PBEsol run on La₃RhNi₂Sn₃, (101̄0) surface slab, ca. 13 Å thick, in the ordered crystal's own setting, outermost La sites occupied by Y finished: average nearest-neighbor distance = 2.748 Å, distance between the outermost atomic planes = 11.00 Å, distance from a substituted site to the nearest host atom in the film = 2.724 Å
r²SCAN run on (112̄0) Mg₄Pt₂InAl surface (P6̄m2), 4.5 Å thin film finished: average nearest-neighbor distance = 2.656 Å, slab thickness d between the centres of the outermost atoms = 3.300 Å, minimum interatomic distance = 2.405 Å
PBEsol run on (100) CeCoGe₃ surface (I4mm), 4.3 Å thin film finished: average nearest-neighbor distance = 2.471 Å, slab thickness d between the centres of the outermost atoms = 2.852 Å, minimum interatomic distance = 2.327 Å
r²SCAN run on (110) Sc₃NiZn₂ surface (P4/mmm), 4.6 Å thin film finished: average nearest-neighbor distance = 2.631 Å, slab thickness d between the centres of the outermost atoms = 2.571 Å, minimum interatomic distance = 2.467 Å
PBEsol run on (001) Ti₆TaCo₅ surface (Immm), 12.6 Å thin film finished: average nearest-neighbor distance = 2.485 Å, slab thickness d between the centres of the outermost atoms = 10.61 Å, minimum interatomic distance = 2.354 Å
PBEsol run on PdNiAu6 (I4/mmm), (100) surface, 8.1 Å film finished: average nearest-neighbor distance = 2.711 Å, slab thickness d between the centres of the outermost atoms = 6.090 Å, minimum interatomic distance = 2.579 Å
r²SCAN run on Pt3AuZn4 (P4/mmm), (110) surface, 4.0 Å film finished: average nearest-neighbor distance = 2.622 Å, slab thickness d between the centres of the outermost atoms = 2.501 Å, minimum interatomic distance = 2.595 Å
HSE06 run on (110) Pb₄SnS₅ surface (I4/m), 19.7 Å thin film finished: average nearest-neighbor distance = 2.760 Å, slab thickness d between the centres of the outermost atoms = 18.41 Å, minimum interatomic distance = 2.575 Å
r²SCAN run on (112̄0) Y₂SiSe surface (R3̄m), 10.1 Å thin film finished: average nearest-neighbor distance = 2.839 Å, slab thickness d between the centres of the outermost atoms = 8.498 Å, minimum interatomic distance = 2.736 Å
r²SCAN run on (101̄0) Ti₃Cu₄Si₂ surface (P6̄2m), 15.7 Å thin film finished: average nearest-neighbor distance = 2.398 Å, slab thickness d between the centres of the outermost atoms = 14.42 Å, minimum interatomic distance = 2.301 Å
r²SCAN run on (112̄0) InSbSe₂ surface (R3̄m), 18.7 Å thin film finished: average nearest-neighbor distance = 2.832 Å, slab thickness d between the centres of the outermost atoms = 17.33 Å, minimum interatomic distance = 2.665 Å
rVV10 run on TiV₂Se₆ (C2/m), freestanding sheet, 1-layer finished: average nearest-neighbor distance = 2.518 Å, distance between the outermost atomic planes = 3.197 Å, lattice parameter along the a axis = 3.456 Å, lattice constant b = 18.00 Å
HSE06 run on InGa3AlP5 (Cm), (010) surface, 5.9 Å film finished: average nearest-neighbor distance = 2.359 Å, slab thickness d between the centres of the outermost atoms = 4.535 Å, minimum interatomic distance = 2.317 Å
PBEsol run on (110) Ti₄WMn₅ surface (P4/mmm), 8.3 Å thin film finished: average nearest-neighbor distance = 2.483 Å, slab thickness d between the centres of the outermost atoms = 6.359 Å, minimum interatomic distance = 2.425 Å
HSE06+D3 run on Sn₃GeSSe₇ (Cm), freestanding sheet, 1-layer finished: average nearest-neighbor distance = 2.599 Å, distance between the outermost atomic planes = 3.281 Å, lattice parameter along the a axis = 3.738 Å, lattice constant b = 12.91 Å
r²SCAN run on (100) Nb₂Cu surface (P4/nmm), 8.1 Å thin film finished: average nearest-neighbor distance = 2.604 Å, slab thickness d between the centres of the outermost atoms = 6.281 Å, minimum interatomic distance = 2.476 Å
r²SCAN run on Mg2ScPd2 (P-3m1), (11-20) surface, 9.0 Å film finished: average nearest-neighbor distance = 2.673 Å, slab thickness d between the centres of the outermost atoms = 6.743 Å, minimum interatomic distance = 2.615 Å
r²SCAN run on Sc4IrCu2Zn (R-3m), (10-10) surface, 4.0 Å film finished: average nearest-neighbor distance = 2.585 Å, slab thickness d between the centres of the outermost atoms = 3.289 Å, minimum interatomic distance = 2.477 Å
PBEsol run on YSc₂Ni₃, (110) surface slab, ~9 Å thick, outermost Sc replaced by Hf finished: average nearest-neighbor distance = 2.545 Å, distance between the outermost atomic planes = 7.346 Å, distance from a substituted site to the nearest host atom in the film = 2.463 Å
HSE06+D3 run on InSbSe (Pm), sheet, 4 layers finished: average nearest-neighbor distance = 2.694 Å, distance between the outermost atomic planes = 26.32 Å, avg. interlayer spacing = 7.359 Å
r²SCAN run on (110) Ti₂CrZn surface (P4/mmm), 10.8 Å thin film finished: average nearest-neighbor distance = 2.562 Å, slab thickness d between the centres of the outermost atoms = 8.644 Å, minimum interatomic distance = 2.458 Å
r²SCAN run on (100) Ga₃NPSb surface (Imm2), 7.3 Å thin film finished: average nearest-neighbor distance = 2.192 Å, slab thickness d between the centres of the outermost atoms = 6.122 Å, minimum interatomic distance = 1.910 Å
HSE06 run on (112̄0) KYO₂ surface (P6₃/mmc), 6.9 Å thin film finished: average nearest-neighbor distance = 2.257 Å, slab thickness d between the centres of the outermost atoms = 6.601 Å, minimum interatomic distance = 2.103 Å
HSE06 run on (100) Ba₂MgF₆ surface (I4/mmm), 4.0 Å thin film finished: average nearest-neighbor distance = 2.211 Å, slab thickness d between the centres of the outermost atoms = 4.191 Å, minimum interatomic distance = 1.904 Å
r²SCAN run on B19 MoRh (Pmma), (001) surface, 19.1 Å film finished: average nearest-neighbor distance = 2.696 Å, slab thickness d between the centres of the outermost atoms = 17.44 Å, minimum interatomic distance = 2.689 Å
r²SCAN run on (100) La₂Y₂Ge₂O surface (I4/mmm), 9.1 Å thin film finished: average nearest-neighbor distance = 2.680 Å, slab thickness d between the centres of the outermost atoms = 8.024 Å, minimum interatomic distance = 2.209 Å
HSE06 run on (100) InCrO₃ surface (Pnma), 5.4 Å thin film (remark: not the ground state) finished: average nearest-neighbor distance = 1.941 Å, slab thickness d between the centres of the outermost atoms = 4.480 Å, minimum interatomic distance = 1.867 Å
r²SCAN run on (101̄0) CoAuCuSn₃ surface (P3̄m1), 10.6 Å thin film finished: average nearest-neighbor distance = 2.573 Å, slab thickness d between the centres of the outermost atoms = 9.369 Å, minimum interatomic distance = 2.472 Å
r²SCAN run on In4GaAs2Sb3 (Imm2), (100) surface, 8.9 Å film finished: average nearest-neighbor distance = 2.662 Å, slab thickness d between the centres of the outermost atoms = 8.180 Å, minimum interatomic distance = 2.438 Å
r²SCAN run on (110) TiNbVIr surface (F4̄3m), 13.1 Å thin film finished: average nearest-neighbor distance = 2.603 Å, slab thickness d between the centres of the outermost atoms = 11.26 Å, minimum interatomic distance = 2.518 Å
HSE06 run on (100) BeZnSn₂As₄ surface (I4̄), 8.6 Å thin film finished: average nearest-neighbor distance = 2.414 Å, slab thickness d between the centres of the outermost atoms = 8.487 Å, minimum interatomic distance = 2.262 Å
HSE06 run on (112̄0) Ce₂N₂Se surface (P3̄m1), 5.8 Å thin film finished: average nearest-neighbor distance = 2.330 Å, slab thickness d between the centres of the outermost atoms = 4.197 Å, minimum interatomic distance = 2.110 Å